r2SCAN+rVV10 run on adsorbate-free α-Al2O3(0001), etch step COF2(g) → COF (on 1 Al and 1 O) + F (on 1 Al), with the surface's Al-Al, Al-O and Al-O parted (COF2 breaking its C-F bond), in-plane cell area of 1.37 nm² finished: ΔZPE‡ (relative to the adsorbed state) = -0.05 eV, transition-state ZPVE relative to that of the separated reactants = 0.00 eV, ZPE(adsorbed reactant state) − ZPE(separated reactants) = 0.05 eV, ZPE correction to ΔE_rxn (product relative to separated reactants) = 0.04 eV